At the DFT (PBEsol) level, yttrium scandium indium nitride (YSc6InN8) (#12) shows a distance from yttrium to the closest atom in its first coordination shell of 2.281 angstrom and a maximum first-shell Y–neighbour separation r_max of 2.352 angstrom. At the DFT (PBEsol) level, lanthanum yttrium lutetium oxide (La4YLuO9) (#8) shows a distance from yttrium to the closest atom in its first coordination shell of 2.208 angstrom and a maximum first-shell Y–neighbour separation r_max of 2.243 angstrom. According to DFT (PBE), β-Y2Si2O7 (#12) has a distance from yttrium to the closest atom in its first coordination shell of 2.257 angstrom and a maximum first-shell Y–neighbour separation r_max of 2.332 angstrom. According to DFT (PBE), YSc2AlN4 (C2/m) has a distance from yttrium to the closest atom in its first coordination shell of 2.333 angstrom and a maximum first-shell Y–neighbour separation r_max of 2.349 angstrom. According to DFT (PBEsol), YGa2AlN4 (Pm) has a distance from yttrium to the closest atom in its first coordination shell of 2.137 angstrom and a maximum first-shell Y–neighbour separation r_max of 2.285 angstrom. According to DFT (PBEsol), Sc5YN6 (C2/m) has a distance from yttrium to the closest atom in its first coordination shell of 2.327 angstrom and a maximum first-shell Y–neighbour separation r_max of 2.334 angstrom. According to DFT (PBEsol), yttrium aluminum oxide (Y3AlO6) (#8) has a distance from yttrium to the closest atom in its first coordination shell of 2.105 angstrom and a maximum first-shell Y–neighbour separation r_max of 2.501 angstrom. At the r2SCAN meta-GGA level, yttrium scandium indium nitride (YSc4InN6) (#12) shows a distance from yttrium to the closest atom in its first coordination shell of 2.307 angstrom and a maximum first-shell Y–neighbour separation r_max of 2.376 angstrom.